Formula	Symmetry	System	Method	Remark	Work function Φ [eV]
tetragonal Ga2AgPt2 (101)	P4/mbm	t_film = 10.5 Å	DFT-HSE06	-	4.5
CrMo	-	(010) surface slab, slab thickness ca. 11 Å, Miller indices {110} in the underlying cubic lattice, Ta substitution at the outermost Cr positions	DFT-PBEsol	-	5.1
monoclinic La3PSe2 (010)	C2/m	t_film = 12.7 Å	DFT-HSE06	-	2.5
hexagonal Sc2MgB6 (10-10)	P6/mmm	t_film = 18.6 Å	HSEsol	doubtful	3.8
tetragonal Ti4GeSi (101)	P4/mcc	t_film = 7.7 Å	DFT-r2SCAN	-	3.6
RhAl8	I4/mmm	(101) surface, 10.7 Å film	DFT-HSE06	-	4.2
triclinic SnPd8As2 (100)	P-1	t_film = 8.9 Å	r²SCAN+D3(BJ)-ATM	-	4.8
monoclinic TiHfSe4	C2/m	nanosheet, 1-layer slab	optPBE-vdW	-	5.5
tetragonal W6Ta (100)	I4/mmm	t_film = 7.9 Å	DFT-r2SCAN	-	4.2
U2Co2Al	P4/mbm	(100) surface, 7.0 Å film	DFT-PBEsol	-	3.1
tetragonal InSrBa2 (110)	I-4	t_film = 10.0 Å	DFT-PBEsol	-	2.3
tetragonal BiSnInMg (110)	P4mm	t_film = 7.3 Å	r²SCAN+SOC	-	4.1